Calculated properties

HISS predicts that commensurately strained Al0.5Ga0.5N epilayer on GaN(0001) (interface 2, the N face, (000-1), of GaN against Al0.5Ga0.5N) (remark: the alloy is an ordered stand-in; not checked against measurements) has a conduction band offset (CBM of Al0.5Ga0.5N less that of GaN) of 0.62 eV.